DFT results

Formula  Space group  System  Theory  Result
Cd2SnPbGe2P2As2  P1  +0.8% biaxial strain in the (100) plane  r2SCAN  volume 24.8 Å³ per atom
ZrSn2Se6  C2/m  -  rVV10  density 5.504 g/cm³; mean distance to the nearest neighbour 2.753 Å; lattice constant a 13.72 Å; lattice constant b 3.889 Å; lattice constant c 9.301 Å; β of the conventional cell 102.8 °
NbFeAs  F-43m  -  TASK  hole mass (harmonic mean over directions) 0.907 m_e
ordered Zn0.5Cd0.5At2  I-4  1:1 superlattice  mTASK  hole mass (harmonic mean over directions) 0.726 m_e